HISS run on Sr3Cu4Al2 (space group C2/m), (110) surface, 12.0 Å film finished: D(E) averaged from about 0.2 eV below to about 0.2 eV above E_F = 0.482 states/eV per atom
SG4 run on Nb2CoSi2 (space group C2/m), (010) surface, 7.3 Å film finished: D(E) averaged from about 0.2 eV below to about 0.2 eV above E_F = 0.893 states/eV per atom
r2SCAN-L run on trigonal Ga2 Mn1 Ni3 (space group #164) finished: D(E) averaged from about 0.2 eV below to about 0.2 eV above E_F = 0.586 states/eV per atom, spin polarization near the Fermi level = -24.76 %, maximum local spin moment = 3.547 μB
MS-PBEl run on tetragonal Ag1 O4 S1 (space group #82) finished: D(E) averaged from about 0.2 eV below to about 0.2 eV above E_F = 0.615 states/eV per atom
DFT (r2SCAN) run on trigonal In3 Pt2(0001) surface (space group #164), film 16.6 angstroms in thickness finished: D(E) averaged from about 0.2 eV below to about 0.2 eV above E_F = 0.223 states/eV per atom
vdW-DF-C09 run on rhombohedral Mn1 Pd1 S2(10-10) surface (space group #166), film 5.4 angstroms in thickness finished: D(E) averaged from about 0.2 eV below to about 0.2 eV above E_F = 0.597 states/eV per atom, spin polarization near the Fermi level = 4.15 %, maximum local spin moment = 2.400 μB
DFT (r2SCAN) run on Sr2Ni3, (100) film, about 8 Å thick, with Ca for the outermost Sr (remark: doubtful: the cells may be in different spin or electronic states, so their differences needn't come from the stated change) finished: D(E) averaged from about 0.2 eV below to about 0.2 eV above E_F = 0.535 states/eV per atom
HISS run on tetragonal Fe1 Ir2 Pt1(100) surface (space group #119), film 7.6 angstroms in thickness finished: D(E) averaged from about 0.2 eV below to about 0.2 eV above E_F = 0.387 states/eV per atom, spin polarization near the Fermi level = -23.63 %, maximum local spin moment = 3.708 μB
DFT (r2SCAN) run on monoclinic Al2 Ge1 La8(010) surface (space group #12), film 7.8 angstroms in thickness finished: D(E) averaged from about 0.2 eV below to about 0.2 eV above E_F = 1.113 states/eV per atom
DFT (PBEsol) run on monoclinic Co2 Fe3 Mn2(110) surface (space group #12), film 3.8 angstroms in thickness finished: D(E) averaged from about 0.2 eV below to about 0.2 eV above E_F = 1.135 states/eV per atom, spin polarization near the Fermi level = -23.58 %, maximum local spin moment = 2.641 μB
DFT (r2SCAN) run on LaZnAl (space group Pnma), (001) surface, 11.2 Å film finished: D(E) averaged from about 0.2 eV below to about 0.2 eV above E_F = 0.593 states/eV per atom
SCAN+rVV10 run on tetragonal C1 O1 Ti2(110) surface (space group #141), film 4.5 angstroms in thickness finished: D(E) averaged from about 0.2 eV below to about 0.2 eV above E_F = 0.531 states/eV per atom
DFT (PBEsol) run on tetragonal Mg4 Ni1 Rh1(100) surface (space group #97), film 6.2 angstroms in thickness (remark: doubtful) finished: D(E) averaged from about 0.2 eV below to about 0.2 eV above E_F = 0.564 states/eV per atom
hybrid DFT (HSE06) run on orthorhombic As3 Bi1 Pd4 (space group #44) finished: D(E) averaged from about 0.2 eV below to about 0.2 eV above E_F = 0.339 states/eV per atom
DFT (PBEsol) run on hexagonal Au2 U1(10-10) surface (space group #191), film 4.1 angstroms in thickness (remark: not the ground state) finished: D(E) averaged from about 0.2 eV below to about 0.2 eV above E_F = 2.204 states/eV per atom, spin polarization near the Fermi level = 81.10 %, maximum local spin moment = 2.755 μB
MS-B86bl run on Zr4N (space group Cmce) finished: D(E) averaged from about 0.2 eV below to about 0.2 eV above E_F = 0.714 states/eV per atom
hybrid DFT (HSE06) run on cubic Al1 Mn1(110) surface (space group #221), film 14.4 angstroms in thickness finished: D(E) averaged from about 0.2 eV below to about 0.2 eV above E_F = 0.308 states/eV per atom, spin polarization near the Fermi level = -42.13 %, maximum local spin moment = 4.156 μB
optB88-vdW run on Mg3Pd3Ga2 (space group Cmcm), (110) surface, 7.7 Å film finished: D(E) averaged from about 0.2 eV below to about 0.2 eV above E_F = 0.406 states/eV per atom
DFT-LDA run on TaIr, (101) film, about 11 Å thick ({210} on the underlying cubic axes), with Rh for the outermost Ir finished: D(E) averaged from about 0.2 eV below to about 0.2 eV above E_F = 0.936 states/eV per atom
hybrid DFT (HSE06) run on VNi2Ga (space group I4/mmm), (100) surface, 7.8 Å film finished: D(E) averaged from about 0.2 eV below to about 0.2 eV above E_F = 0.541 states/eV per atom
DFT (PBEsol) run on tetragonal Cu1 In4(001) surface (space group #125), film 17.3 angstroms in thickness finished: D(E) averaged from about 0.2 eV below to about 0.2 eV above E_F = 0.470 states/eV per atom
DFT-LDA run on rhombohedral Ni1 Pd3 Sb8(0001) surface (space group #148), film 11.1 angstroms in thickness finished: D(E) averaged from about 0.2 eV below to about 0.2 eV above E_F = 0.448 states/eV per atom
BEEF-vdW run on Ta10W (space group C2/m), (001) surface, 6.2 Å film finished: D(E) averaged from about 0.2 eV below to about 0.2 eV above E_F = 1.166 states/eV per atom
rev-vdW-DF2 run on Sc2 Se1, (100) slab, ~7 Å thick, outermost Sc replaced by Ag finished: D(E) averaged from about 0.2 eV below to about 0.2 eV above E_F = 0.626 states/eV per atom